First-principles data

Within hybrid DFT (HSE06), a vacant Si site near the boundary between SiO2 and a Si(110) substrate (8.6 Å into the Si from interface 1, at a site bonded to 4 Si) (remark: one site in one model; this method missed its lab check) is found to have an isotropic Si-29 hyperfine coupling of the atom with the most spin (charge state +1) of -256.7 MHz. Within hybrid DFT (HSE06), V_O near the m-HfO2(001)/a-SiO2 interface (1.9 Å deep in the a-SiO2 layer measured from interface 2, bonded to 2 Si) (remark: one site in one model; this method missed its lab check) is found to have an isotropic Si-29 hyperfine coupling of the atom with the most spin (charge state +1) of -346.2 MHz. Within hybrid DFT (HSE06), H interstitial close to the Si(001)/Si4O5N2 interface (0.9 Å into the Si from interface 1, bonded to 1 N at charge +1, bonded to 1 Si at charge -1) (remark: one site in one model; this method missed its lab check) is found to have an isotropic Si-29 hyperfine coupling of the atom with the most spin (charge state 0) of -219.7 MHz. Within hybrid DFT (HSE06), interstitial H near the interface of fully strained Si0.5Ge0.5 on Si(001) (1.4 Å into Si from interface 1, 2 Si bonds at q = +1, 1 Si bonds at q = -1) (remark: one site in one model; this method missed its lab check) is found to have an isotropic Si-29 hyperfine coupling of the atom with the most spin (charge state 0) of -107.4 MHz. Within hybrid DFT (HSE06), a C vacancy near the interface of SiO2 on 4H-SiC(11-20) (3.8 Å into the 4H-SiC from interface 1, at a site bonded to 4 Si) (remark: one site in one model; this method missed its lab check) is found to have an isotropic Si-29 hyperfine coupling of the atom with the most spin (charge state +1) of -198.0 MHz. Within hybrid DFT (HSE06), H interstitial close to the Si(001)/Si3N4 interface (8.5 Å into Si from interface 1, 2 Si bonds at q = +1, 1 Si bonds at q = -1) (remark: one site in one model; this method missed its lab check) is found to have an isotropic Si-29 hyperfine coupling of the atom with the most spin (charge state 0) of -110.0 MHz. an O vacancy near the interface in HfO2/SiO2/Si(110) (1.6 Å into the amorphous SiO2 from interface 2, the first interface of SiO2 with HfO2, at a site bonded to 2 Si) was studied in hybrid DFT (HSE06) (remark: one site in one model; this method missed its lab check), where its isotropic Si-29 hyperfine coupling of the atom with the most spin (charge state +1) equals -1148.8 MHz. Within hybrid DFT (HSE06), an O vacancy near the o-Hf0.5Zr0.5O2(100)/a-SiO2 interface (5.7 Å deep in the a-SiO2 layer measured from interface 1, bonded to 2 Si) (remark: one site in one model; this method missed its lab check) is found to have an isotropic Si-29 hyperfine coupling of the atom with the most spin (charge state +1) of -1077.8 MHz.